DFT results

Compound; Symmetry; System; Method; Remark; Result
rhombohedral ScGaAl2O6 (scandium gallium aluminum oxide); R3, #146; (0001) in-plane biaxial strain of +4.5%; CHGNet 0.3.0 (machine-learned potential); -; "ΔE vs. the undeformed cell 44.46 meV per atom; mean biaxial stress (tension positive) 16.05 GPa"
monoclinic Li2TaNbO6 (lithium tantalum niobium oxide); C2, #5; uniaxially strained by +1% along [001]; PBEsol; -; "ΔE vs. the undeformed cell 0.155 meV per atom; uniaxial tensile stress (negative in compression) 0.968 GPa"
LuCu5; F-43m; -2% biaxial strain in the (001) plane; PET-OMAD-S (machine-learned potential); -; "ΔE vs. the undeformed cell 6.413 meV per atom; mean biaxial stress (tension positive) -3.935 GPa"
orthorhombic BaPb2Zr3O9 (barium lead zirconium oxide); Amm2, #38; uniaxially strained by +2% along [100]; PBEsol; -; "ΔE vs. the undeformed cell 3.831 meV per atom; uniaxial tensile stress (negative in compression) 4.379 GPa"
InSb; Pmmn; +1% biaxial strain in the (100) plane, other dimensions held; MACE-MPA-0 (machine-learned potential); -; "ΔE vs. the undeformed cell 1.518 meV per atom; mean biaxial stress (tension positive) 0.840 GPa"
monoclinic Ir2CoNiSi4 (iridium cobalt nickel silicide); Pm, #6; shear strain of +3.6% between the [001] and [010] directions; PBE; -; "ΔE vs. the undeformed cell 5.994 meV per atom; σ_shear 3.978 GPa"
cubic MgAg2In intermetallic; Fm-3m, #225; -4.5% uniaxial deformation along [111], cell otherwise fixed; PBE; doubtful; ΔE vs. the undeformed cell 19.79 meV per atom
cubic KNaZn2F6 (potassium sodium zinc fluoride); Fm-3m, #225; uniaxially strained by +1.5% along [001]; SevenNet-l3i5 (machine-learned potential); -; "ΔE vs. the undeformed cell 0.951 meV per atom; uniaxial tensile stress (negative in compression) 1.456 GPa"
α-Si3N4; -; (0001) in-plane biaxial strain of +0.5%; PBEsol; -; "ΔE vs. the undeformed cell 0.715 meV per atom; mean biaxial stress (tension positive) 2.366 GPa"
CoNi2GeAl2; P4mm; +2.4% uniaxial strain along [110], other dimensions held; PET-OMat-S (machine-learned potential); -; "ΔE vs. the undeformed cell 4.906 meV per atom; uniaxial tensile stress (negative in compression) 5.234 GPa"
Sc2In2Al3N7; R3m; -1.5% biaxial strain in the (0001) plane; SevenNet-0 (machine-learned potential); -; "ΔE vs. the undeformed cell 6.307 meV per atom; mean biaxial stress (tension positive) -6.510 GPa"
orthorhombic Ba3ZrTi2O9 (barium zirconium titanium oxide); Pmm2, #25; uniaxially strained by -1% along [001]; PBEsol; -; "ΔE vs. the undeformed cell 0.808 meV per atom; uniaxial tensile stress (negative in compression) -1.698 GPa"
rhombohedral BiSb3Te6; R3m, #160; uniaxially strained by -0.5% along [1-100]; SevenNet-l3i5+D3(BJ) (machine-learned potential); -; "ΔE vs. the undeformed cell 0.080 meV per atom; uniaxial tensile stress (negative in compression) -0.159 GPa"
trigonal ordered Ge0.625Sn0.375; P3m1, #156; uniaxially strained by -3.6% along [0001]; BLYP+SOC; doubtful; ΔE vs. the undeformed cell 11.45 meV per atom
WMoSTe3; P3m1; +1.2% uniaxial strain along [1-100]; rVV10; -; "ΔE vs. the undeformed cell 1.343 meV per atom; uniaxial tensile stress (negative in compression) 1.475 GPa"
tetragonal LiBeAs (lithium beryllium arsenide); P4/nmm, #129; (110) in-plane biaxial strain of +2.25%; SevenNet-0 (machine-learned potential); -; "ΔE vs. the undeformed cell 1.123 meV per atom; mean biaxial stress (tension positive) 0.558 GPa"
zinc-blende ZnS; F-43m, #216; uniaxially strained by +0.75% along [111]; PBEsol; -; "ΔE vs. the undeformed cell 0.345 meV per atom; uniaxial tensile stress (negative in compression) 0.907 GPa"
orthorhombic W2TeO9; Cmmm, #65; uniaxially strained by -2.4% along [100]; PBE; -; "ΔE vs. the undeformed cell 9.864 meV per atom; uniaxial tensile stress (negative in compression) -8.764 GPa"
trigonal SiH; P-3m1, #164; (0001) in-plane biaxial strain of -2%; rev-vdW-DF2; -; "ΔE vs. the undeformed cell 5.946 meV per atom; mean biaxial stress (tension positive) -2.925 GPa"
monoclinic Ru2Co4NiPt intermetallic; P2/m, #10; (010) in-plane biaxial strain of +1.5%; MACE-MPA-0 (machine-learned potential); -; "ΔE vs. the undeformed cell 7.041 meV per atom; mean biaxial stress (tension positive) 5.879 GPa"
GeSb2SeTe3; -; sheet, -1% uniaxial strain along a shortest lattice vector; PBE; -; "ΔE vs. the undeformed cell 0.565 meV per atom; uniaxial membrane stress (negative in compression) -0.799 N/m"
rhombohedral Ga3PO7; R3m, #160; under biaxial strain of +3% in the (0001) plane, other dimensions fixed; GFN1-xTB (tight binding); -; "ΔE vs. the undeformed cell 15.92 meV per atom; mean biaxial stress (tension positive) 6.773 GPa"
tetragonal Sn3PbSe2Te2; I4/mmm, #139; under biaxial strain of +3% in the (001) plane, other dimensions fixed; LDA; -; "ΔE vs. the undeformed cell 21.46 meV per atom; mean biaxial stress (tension positive) 3.859 GPa"
tetragonal Nb2CN; P4/nmm, #129; uniaxially strained by -1.6% along [001]; r2SCAN; doubtful; ΔE vs. the undeformed cell 5.988 meV per atom